Simulation summary

* Ca4LaZn5 [P4/mmm, No. 123]: r2SCAN meta-GGA DOS at the Fermi level 0.68 per eV per atom
* BiCuSe3 [C2/m, No. 12]: r²SCAN+rVV10 DOS at the Fermi level 0.31 per eV per atom